DFT results

formula; space group; method; magnetic moment [μB/atom]
CoIr2Mo; Cmcm, no. 63; r²SCAN; 0.00
LaAuPb3; I4mm; r²SCAN; 0.00